Simulation summary

We ran r²SCAN on an O atom (bonded to 1 Ga and 2 Zn; 3.12 Å from the defect) at an O vacancy holding one H (charge +1; as H on metal; the missing O was bonded to 1 In, 1 Ga and 1 Zn; nearest metals Zn at 1.8 Å, Ga at 2.2 Å, In at 2.2 Å, Ga at 3.2 Å and Zn at 3.7 Å) in low-density a-InGaZnO4 (ρ = 4.75 g/cm³) (remark: not checked against measurements; a learned potential made the glass; without the cell's charged background, about 0.2 eV higher per unit of positive charge; with the core hole its sign may differ) and found that its initial-state O 1s core-level binding energy shift relative to the O average in the defect-free film is 0.10 eV and its change in the atom's initial-state O 1s binding energy on introducing the defect is 0.28 eV.
We ran GGA-PBEsol on a single Ag adatom on bare Si(100), with buckled dimers (p(2×2)) (unreacted with the surface) (remark: the same calculation in r2SCAN+rVV10 missed its lab check; may include a change of the surface itself) and found that its Eb = E_slab + E_atom − E_slab+atom is 2.61 eV.
When gaseous SiMe3 (name: trimethylsilyl radical) is calculated with ωB97M-V//ωB97X-D3(BJ) (remark: not checked against measurements), the vertical IP is 7.11 eV, the adiabatic IE is 6.05 eV, the vertical electron affinity EA_v is 0.31 eV and the VDE of the anion is 1.44 eV.
When the gas-phase oxidative addition Ru(CO)3 + CH4 → RuH(CH3)(CO)3 is calculated with ωB97X-D3(BJ), the internuclear distance R(C-H) of the ruptured bond in the reaction product is 2.77 angstrom, the C–H Mayer bond order in the product (broken bond) is 0.00, the length of the newly formed Ru–C bond in the product is 2.13 angstrom, the MBO of the newly formed Ru–C bond in the product is 0.80, the length of the newly formed Ru–H bond in the product is 1.54 angstrom and the MBO of the newly formed Ru–H bond in the product is 0.90.